According to PBEsol, a (10-10)-oriented surface of CrGe (P6/mmm) (thickness t = 14.3 Å) has a mean density of states in a window of roughly ±0.2 eV centred on EF of 0.803 states/eV per atom.
At the r2SCAN level, NaLaC2O6 (Pmc21) shows an a of 5.171 angstrom, a lattice parameter b of 6.438 angstrom and a lattice parameter c of 7.190 angstrom.
According to HSE06, MoVSi (P-62m) has a mean density of states in a window of roughly ±0.2 eV centred on EF of 0.262 states/eV per atom.
At the HSE06 level, a (110)-oriented surface of PdTaTiHf (P4mm) (thickness t = 4.6 Å) shows a vacuum work function of 3.9 eV.
At the HSEsol level, a neutral H interstitial in Ca2PdIn (P4/mmm) (32-atom cell) shows a mean density of states in a window of roughly ±0.4 eV centred on EF of 0.420 states/eV per atom.
At the LDA level, BaIr2As2 (I4/mmm) (remark: doubtful: it includes the strain energy of another functional's geometry) shows a formation energy from the elements of -0.7 eV per atom.
At the HSE06 level, Rh9Nb2Sc (P4/mmm) shows an elastic tensor component C33 of 393.4 GPa, an elastic tensor component C44 of 179.8 GPa and a ν_VRH of 0.252.
At the r2SCAN level, Te substituting for Bi (Te_{Bi}) in a sheet of BiAlSe (substitution level 1/12) shows an a of 3.946 angstrom, a lattice parameter b of 7.606 angstrom, a thickness t measured between outermost atomic centres of 3.178 angstrom, an average bond length at the dopant site (3 nearest neighbors) of 2.912 angstrom and a change in the in-plane area per atom of -0.942 %.
At the PET-OMat-S (machine-learned potential) level, Sr substituting for In (Sr_{In}) in InAs (substitution level 1/16) shows a substitutional energy of -0.1 eV.
According to HSE06, F substituting for O (F_{O}) (site 2 of 2) in AuLa2LiO2Te2 (P-4m2) (substitution level 1/8) (remark: doubtful: it includes the strain energy of another functional's geometry) has a substitutional energy of 0.9 eV.
At the r2SCAN level, Ga3Mn (P42/mnm) shows a magnetic moment per atom of 0.2 Bohr magnetons per atom.
According to r2SCAN, Re substituting for Nb (Re_{Nb}) in L12 Ru3Nb (substitution level 1/8) (remark: doubtful) has a substitutional energy of 0.6 eV.